Computed values

compound  system  functional  remark  mixing enthalpy ΔH_mix with respect to ZrSeTe and ZrSeS in the same 2D structure [meV per atom]
Zr2Se2TeS  sheet  HSEsol  doubtful: it includes the strain energy of another functional's geometry  2.316